Calculated properties

## UNpMoB<sub>6</sub> (uranium neptunium molybdenum boride) (Pbam, #55)
r²SCAN results
density: 10.78 g/cm³
energy above competing phases: 3 meV/atom
cohesive energy: 6.43 eV/atom
states at Fermi level: 0.28 per eV per atom

## vanadium(II) oxide (Pmmn, #59)
r2SCAN+U results
density: 5.55 g/cm³
energy above competing phases: -13 meV/atom
expt.: VO (Fm-3m): density 5.55 g/cm³ (298 K)

## TiMn2Pt3Sb3 (C222)
r²SCAN results
density: 10.17 g/cm³
energy above competing phases: 0 meV/atom
cohesive energy: 4.69 eV/atom
states at Fermi level: 0.17 per eV per atom

## RbCuMnSe<sub>2</sub> (rubidium copper manganese selenide) (I-4m2, #119)
r²SCAN results
density: 5.00 g/cm³
energy above competing phases: -17 meV/atom
cohesive energy: 3.55 eV/atom

## Mg<sub>2</sub>ReH<sub>6</sub> (magnesium rhenium hydride) (Fm-3m, #225)
r²SCAN results
density: 5.18 g/cm³
energy above competing phases: 104 meV/atom
cohesive energy: 2.93 eV/atom
states at Fermi level: 0.26 per eV per atom

## SrNi5Sn3 (Cmcm)
r²SCAN results
density: 7.61 g/cm³
cohesive energy: 4.10 eV/atom
states at Fermi level: 0.56 per eV per atom

## PrMg<sub>3</sub>Zn<sub>4</sub> intermetallic (Im-3m, #229)
r²SCAN results
density: 4.90 g/cm³
states at Fermi level: 0.608 per eV per atom

## MoSCl (P-1, #2)
optB88-vdW results
density: 4.58 g/cm³